Calculated properties

[PBE] Cu2Ga2SSe3 [No. 5], V_Se^{0} center (site 1 of 2), cell size N_atoms = 32: average outward relaxation of the first-neighbor shell around the defect = 0.051 angstrom, greatest distance moved by any host atom = 0.593 angstrom
[r²SCAN] monoclinic BiVO4 [C2/c] (remark: doubtful: it includes the strain energy of another functional's geometry): ΔHf = -1.98 eV per atom
[PBEsol] PbGeCSi(11-20) slab [No. 160], film thickness 7.6 Å: surface energy σ = 0.91 J/m²
[PBEsol+D3(BJ)-ATM] RuRh [No. 123]: V/N = 13.2 Å^3/atom
[PBE+D3(BJ)] 2H-WSSe, 2D sheet, 2 monolayers (remark: doubtful): ionization potential (IP) = 4.32 eV
[PBE+D3(BJ)] HfZrSe4 [No. 164]: unit-cell edge length a = 3.734 angstrom, c-axis lattice parameter = 12.10 angstrom
[r²SCAN] Mo2WO9 [No. 65]: V/N = 14.9 Å^3/atom
[HSE06@PBE] cubic WO3 (remark: doubtful: the step to a band edge, which was taken from another method's bands, may not hold here): theoretical band-gap energy = 2.20 eV; vs experiment: WO3 (P21/c): band gap 2.7 eV (n-type)
[PBE] HfTiGe2O8 [No. 71] (remark: doubtful: it includes the strain energy of another functional's geometry): mixing enthalpy with respect to Cmmm HfGeO4 and Cmmm TiGeO4 = 4.659 meV per atom
[LDA] ScInO3(0001) slab [No. 148], film thickness 14.3 Å: electron affinity χ = 3.73 eV
[PBEsol] MgZn2SeTe2(0 1 0) slab [No. 44], film thickness 8.6 Å: average nearest-neighbor distance = 2.541 angstrom, slab thickness d between the centres of the outermost atoms = 7.104 angstrom, shortest interatomic contact = 2.440 angstrom
[r²SCAN] HfNbAlC(10-10) slab [No. 164], film thickness 11.1 Å: electron work function = 3.94 eV